Calculated properties

| compound | case | theory | remark | energy with respect to the mean of the two adjacent charge states (positive means this state is never stable) [eV] |
|---|---|---|---|---|
| amorphous 2:1:2 indium-gallium-zinc oxide | O vacancy (charge +1; the missing O was bonded to 1 In, 1 Ga and 1 Zn; nearest metals Ga at 1.7 Å, Zn at 2.0 Å, In at 2.1 Å, In at 3.3 Å and Zn at 3.4 Å) | HSE06 | not checked against measurements; a learned potential made the glass; the structure isn't a minimum in HSE06 | 1.64 |